{"compound": "nickeline (NiAs)", "space_group": "P63/mmc", "system": "-1% biaxial strain in the (10-10) plane", "method": "PW91", "density of states within about 0.2 eV of the Fermi level [states/eV per atom]": 0.564, "mean Fermi velocity [10⁵ m/s]": 5.386}
{"compound": "CuCdO2", "space_group": "R3m", "system": "+0.5% strain applied along the [0001] axis", "method": "optB86b-vdW", "density of states within about 0.2 eV of the Fermi level [states/eV per atom]": 0.791, "mean Fermi velocity [10⁵ m/s]": 1.948, "largest spin moment on one atom [μB]": 0.000, "energy relative to the unstrained cell [meV/atom]": 0.054, "uniaxial stress, positive in tension [GPa]": 0.480}
{"compound": "InB4Sb5", "space_group": "R3m", "method": "r2SCAN meta-GGA", "remark": "doubtful", "density of states within about 0.2 eV of the Fermi level [states/eV per atom]": 0.229}
{"compound": "Al3CuCo2Ru2", "space_group": "P2/m", "method": "r2SCAN meta-GGA", "density of states within about 0.2 eV of the Fermi level [states/eV per atom]": 0.820}
{"compound": "PdRh", "space_group": "P4/mmm", "system": "-2.4% strain applied along the [110] axis", "method": "SCAN", "density of states within about 0.2 eV of the Fermi level [states/eV per atom]": 1.668, "mean Fermi velocity [10⁵ m/s]": 3.709, "energy relative to the unstrained cell [meV/atom]": 5.511, "uniaxial stress, positive in tension [GPa]": -4.584}
{"compound": "NbN", "space_group": "P63/mmc", "system": "in the unit cell of MoN", "method": "DFT (PBEsol)", "density of states within about 0.2 eV of the Fermi level [states/eV per atom]": 0.281, "mean Fermi velocity [10⁵ m/s]": 4.852}
{"compound": "HfTaAlC", "space_group": "P-3m1", "system": "-1.2% uniaxial strain along [0001]", "method": "DFT (PBEsol)", "density of states within about 0.2 eV of the Fermi level [states/eV per atom]": 0.302}
{"compound": "Ni6BSi2", "space_group": "P-62m", "system": "(10-10) plane strained biaxially by +0.8%", "method": "DFT (PBE)", "density of states within about 0.2 eV of the Fermi level [states/eV per atom]": 0.458, "energy relative to the unstrained cell [meV/atom]": 1.102, "mean in-plane stress, positive in tension [GPa]": 2.131}